Simulation summary

We ran PET-MAD-S 1.6 (machine-learned potential) on monoclinic InAl3Ba2Se4Te4 in Pm and found that its bulk modulus is 25 GPa.
When orthorhombic Ca2CO4 in Pnma is calculated with DFT-PBEsol (remark: without LO-TO splitting), the highest zone-center phonon frequency is 1030 cm⁻¹.
When trigonal CoLaPoO6 in P312 (biaxial ε∥ = +3%, (0001) plane) is calculated with DFT-r2SCAN, the strain normal to the (0001) plane is -3.214 %.
When rhombohedral AuSr2As in R3m is calculated with vdW-DF3-opt1 (remark: without LO-TO splitting), the highest zone-center phonon frequency is 157 cm⁻¹.
We ran DFT-PBEsol on Pb3SnSeTe3 in P4/mmm (+3% biaxial strain in the (001) plane) and found that its energy relative to the unstrained cell is 21.98 meV/atom and its mean in-plane stress, positive in tension is 3.402 GPa.
We ran DFT-r2SCAN on tetragonal Fe8SbAs3 in I4mm and found that its density of states within about 0.4 eV of the Fermi level is 0.521 states/eV per atom, its spin polarisation near the Fermi level is -30.99 %, its highest zone-centre vibration of the computed cell is 307.9 cm⁻¹, its largest spin moment on one atom is 3.026 μB and its energy of mixing from Fe2As and Fe2Sb in the P4/nmm structure is 23.72 meV/atom.
When rhombohedral InKS2 in R-3m is calculated with SOGGA, the lowest optical phonon at the zone centre (negative if imaginary) is 97.56 cm⁻¹.
When triclinic In2MgSeSTe2 in P1 is calculated with AM05 (remark: doubtful), the hole mass (harmonic mean over directions) is 0.276 m_e.
We ran DFT-PBEsol on tetragonal Hg5S4Se in I4/mmm (at the lattice parameters of Pb5S4Se) and found that its density of states within about 0.2 eV of the Fermi level is 0.690 states/eV per atom.
When monoclinic Sn2AgCuSc2S6 in Cm (-1% axial strain in the [100] direction) is calculated with DFT-PBEsol, the lowest optical phonon at the zone centre (negative if imaginary) is 21.15 cm⁻¹.
We ran DFT-PBEsol on tetragonal Na2RbBN2 in I4/mmm and found that its volume is 16 Å³ per atom.
When tetragonal VZrTi2Ge2 in P-4m2 is calculated with PET-MAD-S 1.6 (machine-learned potential), the volume is 17 Å³ per atom.
When Ca2GeTe3 in P-3m1 is calculated with PET-OMAD-S (machine-learned potential), the volume is 30 Å³ per atom.
We ran DFT-PBEsol on orthorhombic Mg2OS in Pmmn (under biaxial strain of +1.6% in the (001) plane, other dimensions fixed) and found that its energy relative to the unstrained cell is 4.496 meV/atom and its mean in-plane stress, positive in tension is 3.542 GPa.
We ran SevenNet-0 (machine-learned potential) on trigonal Sn2NiAuPd in P3m1 and found that its volume is 19 Å³ per atom.
We ran DFT-r2SCAN on trigonal HgZnTe2 in P3m1 (biaxial ε∥ = +1.5%, (11-20) plane) and found that its lattice constant a is 4.504 Å, its lattice constant c is 15.02 Å, its density is 6.653 g/cm³, its mean distance to the nearest neighbour is 2.736 Å, its shortest distance from Hg to its first shell of neighbours is 2.821 Å and its longest distance from Hg to its first shell of neighbours is 2.847 Å.